{"formula": "4H-carborundum", "case": "Al–O defect pair (Al_Si–O_C), 4H, q = +1, Si site (4 × C at 1.88–1.89 Å) + C site (4 × Si at 1.88–1.90 Å)", "xc": "DFT (r2SCAN)", "average partial charge from Bader analysis of 2 carbon atoms 2.4 Å away from the defect center [e]": -2.78, "Bader charge on a single C atom at 2.5 Å from the defect centre [e]": -2.79, "average partial charge from Bader analysis of 3 silicon atoms 2.5 Å away from the defect center [e]": 2.76, "Bader charge on a single C atom at 2.9 Å from the defect centre [e]": -2.72, "average partial charge from Bader analysis of 2 carbon atoms 3.2 Å away from the defect center [e]": -2.72, "average partial charge from Bader analysis of 2 carbon atoms 3.7 Å away from the defect center [e]": -2.73}
{"formula": "Ru(0001), with a quarter layer of O in hcp hollows (2×2)", "case": "C atom (bonded to H and 2 C; one of 4 alike) of intact adsorbed NiCp2, coverage 0.99 per nm²", "xc": "r2SCAN on r2SCAN+rVV10 geometries", "remark": "partly dissociated, with a bond stretched by over 18%", "Q_Bader of C (ground state) [e]": 0.02, "C Bader charge (core-hole state, incl. hole charge) [e]": -1.23, "adsorbate Bader electron gain in the core-hole state (overstates charge transfer)": 0.75, "difference between the highest and lowest initial-state C 1s shifts of like atoms [eV]": 0.35}
{"formula": "m-hafnium(IV) oxide", "case": "C–Nb defect pair (C_O–Nb_Hf), charge -1, on the O site with 4 Hf at 2.14 to 2.25 Å, atom: C with 1 Nb at 1.92 Å and 3 Hf at 2.20 to 2.25 Å, part of the defect", "xc": "DFT (r2SCAN)", "QTAIM atomic charge of C in the ground state [e]": -1.62}
{"formula": "unfunctionalized (10-10) face of ZnO in the wurtzite structure", "case": "C atom (in C3H9Si; bonded to 3 H and Si; C-Si 1.86 Å; one of 2 alike) of reacted SiMe3Cl (split into C3H9Si (on O) and Cl (on Zn)), 0.75 nm⁻² coverage", "xc": "r2SCAN on r2SCAN+rVV10 geometries", "remark": "other products may be lower", "Q_Bader of C (ground state) [e]": -0.78, "C Bader charge (core-hole state, incl. hole charge) [e]": -1.43, "adsorbate Bader electron gain in the core-hole state (overstates charge transfer)": 0.13, "difference between the highest and lowest initial-state C 1s shifts of like atoms [eV]": 0.12}